With PBEsol on r²SCAN+rVV10 geometries, we obtain for a Pca2_1 ZrO2 (111) slab in vacuum (6 cation layers) (polar axis c, with 1 × (OH⁻ added on the positive face and H⁺ added on the negative face), doped with 1 Al for Zr and 1 interstitial H per 46 Å² cell, dopants in the middle layers) (remark: not checked against measurements) a dissolution energy of aluminium from α-alumina and H2O, with monoclinic ZrO2 as by-product of 0.894 eV per Al.